Within WC, AgAu4In (space group P-6m2) is found to have a density of states within about 0.2 eV of the Fermi level of 0.282 states/eV per atom.

Within PBE, ScSbO4 (space group Cmmm, orthorhombic) (+3.6% [001]/[010] shear strain) (remark: doubtful: the differences between the cells may be largely numerical noise or rounding) is found to have a hole mass (harmonic mean over directions) of 1.732 m_e.

Nb2LuLaO8 (space group C2, monoclinic) was studied in PBE (remark: doubtful: it includes the strain energy of another functional's geometry), where its energy of formation equals -3.17 eV/atom.

Nb4TaZrN6 (space group C2/m, monoclinic) was studied in PET-OMat-S (machine-learned potential), where its volume equals 11.2 Å³/atom.

Al2PBr (space group P4/mmm) was studied in SevenNet-0 (machine-learned potential), where its elastic constant C11 equals 71.19 GPa, its elastic constant C12 equals 99.45 GPa, its elastic constant C13 equals 70.10 GPa, its elastic constant C33 equals 107.8 GPa and its elastic constant C44 equals -18.70 GPa.

Within PW91, a 2D sheet of GeBi2Te4 (uniaxially strained by +2% along a shortest lattice vector) is found to have a computed band gap of 0.89 eV.

ordered Mg0.75Zn0.25O (space group P4/mmm, tetragonal) (uniaxial [001] strain of -1.5%) was studied in PET-OMAD-S (machine-learned potential), where its energy relative to the unstrained cell equals 1.618 meV/atom and its uniaxial stress, positive in tension equals -3.707 GPa.

alpha-Li3N (biaxially strained by +1.5% in the (10-10) plane) was studied in r2SCAN, where its computed band gap equals 1.34 eV. In the lab, unstrained Li3N (P6/mmm) shows a band gap of 2.2 eV (300 K).

TaTiO4 (space group Cmmm, orthorhombic) (lattice fixed to that of YTaO4) was studied in PBEsol, where its net moment equals 0.16 μB/atom.

TiTaSi4 (space group F222, orthorhombic) was studied in PBE, where its energy of formation equals -0.52 eV/atom.

ordered Ge0.5Si0.5O2 (space group Cmmm, orthorhombic) (biaxially strained by +0.8% in the (001) plane) was studied in PBE, where its lowest optical phonon at the zone centre (negative if imaginary) equals 185.3 cm⁻¹.

Within PBE, a sheet of Mo2S3Se (+1.5% uniaxial strain along a shortest lattice vector) (remark: doubtful) is found to have an ionization energy of 5.52 eV.